Calculated properties

## Cr(CO)₆ on the fully Si–H terminated Si(111) surface, 0.87 intact molecules per nm²
r²SCAN+rVV10 results
closest nonbonded contact between adsorbate O and surface H: 2.79 Å

## CO2 adsorbed on β-Si3N4(0001) with 6.0 OH and 6.0 NH per nm², coverage 0.67 per nm², intact
r²SCAN+rVV10 results
remark: the surface is metastable, as it has a lower form
closest nonbonded contact between adsorbate O and surface H: 2.37 Å
largest change in C-O bond length on adsorption: 0.005 Å